Computed values

At the r²SCAN+rVV10 level, dichlorobis(cyclopentadienyl)hafnium adsorbed on a full inhibitor layer of (dimethylamino)trimethylsilane (bound by SiMe3(NMe2) + H* → SiC3H9* + C2H7N; 2.5 per nm²), less one molecule per cell, on amorphous HfO2 with 6.7 OH/nm² (1.19 nm² surface unit cell) (remark: one patch of a glass that a learned potential made) shows a d(Cl_ads–H_surf), shortest of 2.44 Å, a z-position of the precursor Hf relative to the top heavy atom of the undisturbed layer of -0.7 Å and a net Bader charge of the adsorbed molecule of 0.01 e. At the r²SCAN+rVV10 level, MoCl5 adsorbed on a full inhibitor layer of ethanethiol (bound by EtSH + OH* → C2H5S* + H2O; 4.5 per nm²), less one molecule per cell, on amorphous Al2O3 with 7.2 OH/nm² (1.11 nm² surface unit cell) (remark: one patch of a glass that a learned potential made; the slab has a lower form) shows a d(Cl_ads–H_surf), shortest of 2.07 Å, a d(Mo_ads–O_surf), shortest of 2.18 Å, a z-position of the precursor Mo relative to the top heavy atom of the undisturbed layer of 0.1 Å and a net Bader charge of the adsorbed molecule of -0.36 e. At the r²SCAN+rVV10 level, chlorotrimethylsilane adsorbed on methyl-terminated amorphous SiO2 with residual OH (2.8 Si-CH3 and 1.4 OH per nm²), a model of SiOCH (1.45 nm² surface unit cell) (remark: one patch of a glass that a learned potential made; the slab may have a lower form) shows a d(Cl_ads–H_surf), shortest of 2.21 Å and a net Bader charge of the adsorbed molecule of 0.04 e. At the r²SCAN+rVV10 level, HfCl4 adsorbed on a full inhibitor layer of butanal (bound by butanal → C4H8O*; 0.9 per nm²) on amorphous Si3N4 with 4.3×10¹⁴ cm⁻² NH2 and 4.3×10¹⁴ cm⁻² NH (1.16 nm² surface unit cell) (remark: one patch of a glass that a learned potential made; the slab has a lower form) shows a d(Cl_ads–H_surf), shortest of 2.17 Å, a d(Hf_ads–N_surf), shortest of 2.39 Å, a z-position of the precursor Hf relative to the top heavy atom of the undisturbed layer of -2.7 Å and a net Bader charge of the adsorbed molecule of -0.14 e. According to r²SCAN+rVV10, MoCl5 adsorbed on a full inhibitor layer of acetylacetone (enol) (bound by Hacac + OH* → C5H7O2* + H2O; 2.0 per nm²) on amorphous TiO2 with 4.1 OH/nm² (1.46 nm² surface unit cell) (remark: one patch of a glass that a learned potential made) has a d(Cl_ads–H_surf), shortest of 2.15 Å, a z-position of the precursor Mo relative to the top heavy atom of the undisturbed layer of -1.4 Å and a net Bader charge of the adsorbed molecule of -0.13 e.